Calculated properties

r2SCAN run on amorphous In-Ga oxide (In:Ga = 2:1), In atom (bonded to 5 O; to 6 O without the defect; 2.41 Å from the defect) at an O vacancy (charge 0; the missing O was bonded to 4 In; nearest metals In at 1.8 Å, In at 1.9 Å, In at 2.4 Å, In at 2.5 Å and Ga at 3.5 Å) (remark: not checked against measurements; a learned potential made the glass; with the core hole its sign may differ) finished: In 1s binding energy shift without final-state effects, relative to the In average in the defect-free film = 0.30 eV, initial-state In 1s core-level binding energy shift relative to the same atom in the defect-free structure = 0.24 eV
r2SCAN run on indium zinc oxide (amorphous, 1 In per 1 Zn), In atom (bonded to 6 O; 2.86 Å from the defect) at an O vacancy with one H 2.0 Å away (charge -1; as H on metal; the missing O was bonded to 3 In and 1 Zn; the metals nearest to the vacant site are Zn at 1.5 Å, In at 2.0 Å, In at 2.3 Å, In at 2.8 Å and In at 3.0 Å) (remark: not checked against measurements; a learned potential made the glass; it may ionize in a larger cell; metals trap two of the electrons, and in HSE06 such forms are almost never as stable as charge +1; without the cell's charged background, about 0.2 eV higher per unit of positive charge; with the core hole its sign may differ) finished: In 1s binding energy shift without final-state effects, relative to the In average in the defect-free film = -0.24 eV, initial-state In 1s core-level binding energy shift relative to the same atom in the defect-free structure = 0.01 eV
r2SCAN run on non-crystalline In–Ga–Zn oxide with [In]:[Ga]:[Zn] = 3:2:1, In atom (bonded to 5 O and 1 H; to 5 O without the defect; 1.88 Å from the defect) at an O vacancy with one H 2.3 Å away (charge -1; as H on metal; the missing O was bonded to 2 In and 2 Ga; the metals nearest to the vacant site are In at 1.8 Å, Ga at 2.2 Å, In at 2.4 Å, Ga at 2.4 Å and In at 2.8 Å) (remark: not checked against measurements; a learned potential made the glass; metals trap two of the electrons, and in HSE06 such forms are almost never as stable as charge +1; without the cell's charged background, about 0.2 eV higher per unit of positive charge; with the core hole its sign may differ) finished: In 1s binding energy shift without final-state effects, relative to the In average in the defect-free film = 0.23 eV, initial-state In 1s core-level binding energy shift relative to the same atom in the defect-free structure = -0.07 eV
r2SCAN run on am-In₂O₃, In atom (with a share of the trapped electrons; neighbours O at 2.12, 2.15 and 2.22 Å; nearest metal In at 2.82 Å; 1.8 Å from the defect) at an O vacancy with one H 2.6 Å away (charge -1; as H on metal; the missing O was bonded to 4 In; the metals nearest to the vacant site are In at 1.8 Å, In at 2.1 Å, In at 2.3 Å, In at 3.0 Å and In at 3.9 Å) (remark: not checked against measurements; a learned potential made the glass; it may ionize in a larger cell; metals trap two of the electrons, and in HSE06 such forms are almost never as stable as charge +1; without the cell's charged background, about 0.2 eV higher per unit of positive charge; with the core hole its sign may differ) finished: In 1s binding energy shift without final-state effects, relative to the In average in the defect-free film = 0.48 eV, initial-state In 1s core-level binding energy shift relative to the same atom in the defect-free structure = 0.13 eV
r2SCAN run on indium zinc oxide (amorphous, 2 In per 1 Zn), In atom (bonded to 6 O; to 5 O without the defect; 3.83 Å from the defect) at interstitial H (charge -1; as H on metal; nearest metals In at 1.8 Å, In at 1.9 Å, Zn at 2.6 Å, In at 3.2 Å and Zn at 3.5 Å) (remark: not checked against measurements; a learned potential made the glass; usually not the lowest form at this charge; without the cell's charged background, about 0.2 eV higher per unit of positive charge; with the core hole its sign may differ) finished: In 1s binding energy shift without final-state effects, relative to the In average in the defect-free film = -0.32 eV, initial-state In 1s core-level binding energy shift relative to the same atom in the defect-free structure = -0.34 eV
r2SCAN run on amorphous In-Ga-Zn oxide (In:Ga:Zn = 10:1:1), In atom (bonded to 6 O; 3.80 Å from the defect) at an O vacancy (charge +2; the missing O was bonded to 2 In and 1 Zn; nearest metals In at 2.4 Å, Zn at 2.5 Å, In at 2.6 Å, In at 3.3 Å and In at 3.6 Å) (remark: not checked against measurements; a learned potential made the glass; the structure isn't a minimum in HSE06; includes a lasting rearrangement of the glass; without the cell's charged background, about 0.2 eV higher per unit of positive charge; with the core hole its sign may differ) finished: In 1s binding energy shift without final-state effects, relative to the In average in the defect-free film = -0.15 eV, initial-state In 1s core-level binding energy shift relative to the same atom in the defect-free structure = 0.29 eV
r2SCAN run on non-crystalline In–Ga–Zn oxide with [In]:[Ga]:[Zn] = 5:1:3, In atom (bonded to 6 O; to 5 O without the defect; 3.91 Å from the defect) at an O vacancy holding one H (charge +1; as H on metal; the missing O was bonded to 2 In and 2 Zn; nearest metals In at 1.9 Å, Zn at 2.0 Å, Zn at 2.4 Å, In at 2.6 Å and Ga at 3.5 Å) (remark: not checked against measurements; a learned potential made the glass; without the cell's charged background, about 0.2 eV higher per unit of positive charge; with the core hole its sign may differ) finished: In 1s binding energy shift without final-state effects, relative to the In average in the defect-free film = 0.09 eV, initial-state In 1s core-level binding energy shift relative to the same atom in the defect-free structure = -0.08 eV
r2SCAN run on non-crystalline In–Ga–Zn oxide with [In]:[Ga]:[Zn] = 5:1:6, In atom (bonded to 5 O; 3.35 Å from the defect) at an O vacancy with one H 2.4 Å away (charge -1; as H on metal; the missing O was bonded to 1 In and 2 Zn; the metals nearest to the vacant site are Zn at 1.5 Å, Zn at 1.6 Å, In at 2.4 Å, Zn at 2.8 Å and Zn at 2.9 Å) (remark: not checked against measurements; a learned potential made the glass; it may ionize in a larger cell; metals trap two of the electrons, and in HSE06 such forms are almost never as stable as charge +1; without the cell's charged background, about 0.2 eV higher per unit of positive charge; with the core hole its sign may differ) finished: In 1s binding energy shift without final-state effects, relative to the In average in the defect-free film = -0.18 eV, initial-state In 1s core-level binding energy shift relative to the same atom in the defect-free structure = 0.17 eV